First-principles data

When Mg2SiSe4 (space group Pnma) is calculated with G0W0@r2SCAN (with r2SCAN's spin-orbit coupling added), the calculated lowest direct energy gap at the G0W0 level including spin–orbit interaction is 3.86 eV and the calculated G0W0+SOC direct–fundamental gap difference is 0.00 eV.
We ran r2SCAN on Ga₂AsS (space group P4/mmm) and found that its modulus of rigidity (G) is 54 GPa and its Young's modulus is 135 GPa.
When ScTi₅N₆ (space group C2/m) is calculated with r2SCAN+rVV10, the modulus of rigidity (G) is 199 GPa and the Young's modulus is 485 GPa.
We ran r2SCAN on ZrMo₂Al₄ (space group I4/mmm) and found that its Wulff shape elongation is 1, its degree of flatness of the equilibrium particle shape is 1.1, its mean specific surface energy of the Wulff polyhedron is 1.985 J m⁻², its 5 nm particle formation energy is -0.149 eV atom⁻¹ and its sphericity of the equilibrium crystal shape is 0.95.